Calculated properties

Formula & Symmetry & Case & Method & (0/+) CTL above the VBM [eV] & (0/+) CTL below the CBM [eV] & (-/0) CTL above the VBM [eV] & (-/0) CTL below the CBM [eV] & (2-/-) CTL above the VBM [eV] & (2-/-) CTL below the CBM [eV] \\
\hline
CaMgB14 & Imma & Ca vacancy & r2SCAN with HSE06 band edges & 0.40 & 1.37 & 0.72 & 1.05 & 1.29 & 0.48 \\